Computed values

According to HSE06 on r2SCAN geometries, an In atom (bonded to 5 O; 2.98 Å from the defect) at interstitial H (charge -1; as a hydroxyl; nearest metals In at 2.6 Å, In at 2.7 Å, In at 2.7 Å, In at 3.0 Å and In at 3.1 Å) in a-InGaZnO (In:Ga:Zn = 4:1:1) (remark: such values missed their lab check, which had only other elements; a learned potential made the glass; it may ionize in a larger cell; metals trap two of the electrons, and in HSE06 such forms are almost never as stable as charge +1) has a C_Q(¹¹⁵In) of -185 MHz.
According to r²SCAN, an In atom (bonded to 5 O at 2.11 to 2.22 Å) in a-InGaZnO (In:Ga:Zn = 3:1:1) (defect-free, quenched sample 8) (remark: such values missed their lab check, which had only other elements; a learned potential made the glass; the sign means little, as η is near 1) has a C_Q(¹¹⁵In) of -224 MHz and a η (EFG) of 0.91.
At the HSE06 on r2SCAN geometries level, an In atom (neighbours O at 2.07, 2.11, 2.15, 2.15 and 2.16 Å; nearest metal Ga at 3.03 Å; 2.21 Å from the defect) at an O vacancy (charge +2; the missing O was bonded to 4 In; nearest metals In at 2.2 Å, In at 2.4 Å, In at 2.6 Å, In at 2.7 Å and In at 3.5 Å) in amorphous InGaO_x (In/Ga = 2/1) (remark: such values missed their lab check, which had only other elements; a learned potential made the glass) shows a C_Q(¹¹⁵In) of 294 MHz and a η (EFG) of 0.68.
According to LAK on r2SCAN geometries, an In atom (bonded to 6 O; 3.23 Å from the defect) at an O vacancy holding two H (charge 0; as two H on metals; the missing O was bonded to 2 In and 1 Ga; nearest metals Ga at 2.0 Å, In at 2.0 Å, In at 2.2 Å, Ga at 3.2 Å and Ga at 3.4 Å) in a-InGaZnO (In:Ga:Zn = 3:2:1) (remark: such values missed their lab check, which had only other elements; a learned potential made the glass) has a C_Q(¹¹⁵In) of -185 MHz.
At the HSE06 on r2SCAN geometries level, an In atom (bonded to 6 O; 2.70 Å from the defect) at interstitial H (charge +1; as a hydroxyl; nearest metals Ga at 2.5 Å, In at 2.5 Å, Ga at 2.7 Å, In at 2.7 Å and Ga at 3.0 Å) in amorphous InGaO_x (In/Ga = 3/1) (remark: such values missed their lab check, which had only other elements; a learned potential made the glass; includes a lasting rearrangement of the glass) shows a C_Q(¹¹⁵In) of -215 MHz.
At the HSE06 on r2SCAN geometries level, an In atom (bonded to 6 O; 2.26 Å from the defect) at an O vacancy (charge +2; the missing O was bonded to 3 In; nearest metals In at 2.2 Å, In at 2.3 Å, In at 2.4 Å, In at 3.1 Å and In at 3.2 Å) in amorphous In2O3 (remark: such values missed their lab check, which had only other elements; a learned potential made the glass) shows a C_Q(¹¹⁵In) of 198 MHz.
According to HSE06 on r2SCAN geometries, an In atom (bonded to 5 O; to 6 O without the defect; 2.57 Å from the defect) at an O vacancy holding two H (charge +2; as one H on metal and a hydroxyl; the missing O was bonded to 3 In and 1 Zn; nearest metals In at 2.1 Å, In at 2.1 Å, In at 2.6 Å, Zn at 2.9 Å and In at 3.2 Å) in amorphous InZnO_x (In/Zn = 2/1) (remark: such values missed their lab check, which had only other elements; a learned potential made the glass) has a C_Q(¹¹⁵In) of 305 MHz.
According to HSE06 on r2SCAN geometries, an In atom (bonded to 6 O; 3.92 Å from the defect) at an O vacancy (charge 0; the missing O was bonded to 2 In and 2 Zn; nearest metals In at 1.6 Å, Zn at 1.9 Å, In at 2.2 Å, Zn at 2.7 Å and In at 3.8 Å) in amorphous InZnO_x (In/Zn = 5/1) (remark: such values missed their lab check, which had only other elements; a learned potential made the glass; it may ionize in a larger cell; the sign means little, as η is near 1) has a C_Q(¹¹⁵In) of -115 MHz.
At the r²SCAN level, an In atom (bonded to 6 O; 2.64 Å from the defect) at interstitial H (charge +1; as a hydroxyl; nearest metals In at 2.4 Å, In at 2.6 Å, In at 2.7 Å, In at 2.8 Å and In at 3.1 Å) in a-InGaZnO (In:Ga:Zn = 10:1:1) (remark: such values missed their lab check, which had only other elements; a learned potential made the glass) shows a C_Q(¹¹⁵In) of 183 MHz and a η (EFG) of 0.74.
At the LAK on r2SCAN geometries level, an In atom (bonded to 6 O; 2.65 Å from the defect) at an O vacancy holding one H (charge -1; as H on metal; the missing O was bonded to 3 In and 1 Ga; nearest metals Ga at 1.9 Å, In at 2.4 Å, In at 2.6 Å, In at 2.7 Å and In at 3.1 Å) in amorphous InGaO_x (In/Ga = 1/1) (remark: such values missed their lab check, which had only other elements; a learned potential made the glass; it may ionize in a larger cell; metals trap two of the electrons, and in HSE06 such forms are almost never as stable as charge +1; includes a lasting rearrangement of the glass) shows a C_Q(¹¹⁵In) of -185 MHz.
According to r²SCAN, an In atom (bonded to 5 O; 3.54 Å from the defect) at an O vacancy (charge 0; the missing O was bonded to 2 In, 1 Ga and 1 Zn; nearest metals Zn at 1.6 Å, Ga at 1.7 Å, In at 2.4 Å, In at 2.6 Å and In at 3.5 Å) in a-InGaZnO (In:Ga:Zn = 2:3:1) (remark: such values missed their lab check, which had only other elements; a learned potential made the glass) has a C_Q(¹¹⁵In) of 212 MHz and a η (EFG) of 0.21.